First-principles data

bare Cu(111), reaction [C6H6N]* + NiCp2 → C5H5* + [C6H6N]Ni(C5H5) (NiCp2 = bis(cyclopentadienyl)nickel) at a full inhibitor layer of aniline (bound by aniline → C6H6N* + ½ H2; 5.4 per nm²), 1.48 nm² cell by r²SCAN+rVV10 (remark: not checked against measurements; a surface atom is drawn up, over an unknown barrier; from a constrained structure, not a true saddle) → transition-state energy (relative to the separated reactants) 2.76 eV, activation barrier (from the adsorbed state) 3.17 eV
bare TiN(100) surface, dicobalt hexacarbonyl tert-butylacetylene adsorbed on a full inhibitor layer of butanethiol (bound by BuSH → C4H9S* + ½ H2; 5.6 per nm²), less one molecule per cell,, 1.78 nm² supercell by r²SCAN+rVV10 (remark: its electronic state is in doubt; the reference layer relaxed to a lower form) → shortest distance from the molecule's O to an inhibitor's H 2.48 Å, height of the precursor's Co above the undisturbed layer's top heavy atom 2.2 Å, net Bader charge of the adsorbed molecule -0.03 e
clean W(110) surface, reaction Hf(NMe2)4 → C8H23HfN4* + H* (by C-H scission; Hf(NMe2)4 = tetrakis(dimethylamido)hafnium) at a full inhibitor layer of (3-aminopropyl)triethoxysilane (bound by APTES → SiC7H18NO2* + C2H5O*; 1.3 per nm²), less one molecule per cell,, 1.48 nm² supercell, gas pressure 10 Pa by transition-state theory on r²SCAN+rVV10 (remark: not checked against measurements; an unconfirmed saddle; with estimated vibrations) → log10 of the net rate per site in s⁻¹, ignoring competing reactions (150 °C) 4.1, log10 of the net rate per site in s⁻¹, ignoring competing reactions (250 °C) 4.1, log10 of the net rate per site in s⁻¹, ignoring competing reactions (350 °C) 4.0
a-HfO2 with 6.7 OH groups per nm² after chemisorption of Ru(PhEt)(Et-chd) at a surface O-H site to form O-Ru(PhEt)(Et-chd·H)*, reaction Ru(PhEt)(Et-chd·H)* + H2 → Ru(Et-chd·H)(H2)* + PhEt (with further changes of bonds), 1.19 nm² supercell, gas pressure 10 Pa by transition-state theory on r²SCAN+rVV10 (remark: not checked against measurements; a lower path may exist; one patch of a glass that a learned potential made; the precursor's own reaction is doubtful; the saddle covers only part of the step; with estimated vibrations) → log10 of the prefactor of the reaction from the adsorbed state in s⁻¹ (250 °C) 11.3, log10 of the rate constant of the reaction from the adsorbed state in s⁻¹ (250 °C) -0.8
amorphous Al2O3 with 7.2 OH per square nanometre, following O-H* + MoOF4 → O-MoOF3* + HF, reaction MoOF3* + H2 → MoHOF2* + HF, 1.11 nm² supercell by ωB97M-V//r²SCAN+rVV10 (remark: not checked against measurements; one patch of a glass that a learned potential made; the slab has a lower form) → reaction energy (from the separated reactants to the adsorbed products) 1.03 eV, reaction energy (from the separated reactants to the separated products) 1.13 eV, desorption energy of the gaseous product 0.11 eV
Si(110), with one H on each top Si atom, reaction Mo(CO)6 → Mo(CO)5* + CO, 1.25 nm² cell by r²SCAN+rVV10 → Mo-C distance at the transition state (a bond that the reaction breaks) 3.15 Å, lower bound on the transition state's imaginary frequency 71 cm-1, zero-point correction to the transition-state energy (relative to the separated reactants) -0.03 eV
clean Ru(10-10) surface, HfCl4 adsorbed on a full inhibitor layer of (dimethylamino)trimethylsilane (bound by SiMe3(NMe2) → SiC5H14N* + ½ H2; 2.2 per nm²), less one molecule per cell,, 0.92 nm² supercell by transition-state theory on r²SCAN+rVV10 (remark: not checked against measurements; r2SCAN+rVV10's magnetism here may be an artefact; with estimated vibrations) → Arrhenius activation energy of molecular desorption (250 °C) 3.55 eV, log10 of the prefactor of molecular desorption in s⁻¹ (250 °C) 17.9, log10 of the rate constant of molecular desorption in s⁻¹ (150 °C) -24.4, log10 of the rate constant of molecular desorption in s⁻¹ (250 °C) -16.3, log10 of the rate constant of molecular desorption in s⁻¹ (350 °C) -10.8
amorphous SiO2 with 4.1×10¹⁴ OH/cm², reaction [C4H10O2Si]H* + Ru(EtCp)2 → [C4H10O2Si]Ru(EtCp)* + EtCpH (Ru(EtCp)2 = bis(ethylcyclopentadienyl)ruthenium) at a full inhibitor layer of butyltrihydroxysilane (bound by Si(nBu)(OH)3 + H* → SiC4H11O2* + H2O; 2.8 per nm²), less one molecule per cell,, 1.45 nm² supercell, gas pressure 10 Pa by transition-state theory on ωB97M-V//r²SCAN+rVV10 (remark: not checked against measurements; an unconfirmed saddle; one patch of a glass that a learned potential made; the slab has a lower form; with estimated vibrations) → Arrhenius activation energy of the reaction from the adsorbed state (250 °C) 2.37 eV, log10 of the reverse rate constant in s⁻¹ (250 °C) 3.8, log10 of the reaction probability per collision (250 °C) -20.1
distorted bare cubic TaN(100) surface, HfCl4 adsorbed on a full inhibitor layer of pyridine (bound by pyridine → C5H4N* + ½ H2; 5.2 per nm²), less one molecule per cell,, 1.54 nm² supercell, gas pressure 10 Pa by transition-state theory on rev-vdW-DF2//r²SCAN+rVV10 (remark: not checked against measurements; its electronic state is in doubt; the ideal slab's distortion is peculiar to this cell; with estimated vibrations) → log10 of the equilibrium fractional coverage by the intact molecule, ignoring reactions (250 °C) 0.0
β-Si3N4(0001) with 6.0 OH/nm² and 6.0 NH/nm², reaction Ru(C6H6)(chd) → Ru(C6H6)* + chd (Ru(C6H6)(chd) = (benzene)(1,3-cyclohexadiene)ruthenium), 1.50 nm² supercell, gas pressure 10 Pa by transition-state theory on HSE06-D3(BJ)//r²SCAN+rVV10 (remark: r2SCAN+rVV10 missed its lab check on sticking probabilities; a higher saddle may lie on the way; a lower path may exist; a structure isn't fully relaxed; the saddle covers only part of the step; the saddle may be that of another motion; the slab has a lower form; with estimated vibrations) → log10 of the rate constant of the reaction from the adsorbed state in s⁻¹ (250 °C) -22.4
hydroxylated h-La2O3(0001) with 10.0 OH nm⁻², reaction MoCl5 → MoCl4* + Cl*, 1.20 nm² supercell by r²SCAN+rVV10 (remark: this method missed its lab check on barriers; a higher saddle may lie on the way; a lower path may exist; other bonds change too; the slab has a lower form; the surface has many forms, and lower ones may exist) → transition-state energy (relative to the separated reactants) -4.19 eV
clean Mo(110) surface, reaction [C4H9S]* + AlCl3 → Cl* + [C4H9S]AlCl2 at a full inhibitor layer of butanethiol (bound by BuSH → C4H9S* + ½ H2; 5.9 per nm²), 1.54 nm² supercell by r²SCAN+rVV10 (remark: not checked against measurements) → reaction energy (from the separated reactants to the separated products) 2.01 eV
(2×1)-reconstructed Si0.5Ge0.5(100) with each dimer atom capped by one H, reaction Ge-H* + MoF6 → Ge-MoF5* + HF, 1.22 nm² supercell, gas pressure 10 Pa by transition-state theory on HSE06-D3(BJ)//r²SCAN+rVV10 (remark: r2SCAN+rVV10 missed its lab check on sticking probabilities; a higher saddle may lie on the way; an electron probably moves on adsorption; its electronic state is in doubt; one random arrangement of the alloy; the path was followed in a higher electronic state; with estimated vibrations) → log10 of the rate constant of the reaction from the adsorbed state in s⁻¹ (250 °C) -2.4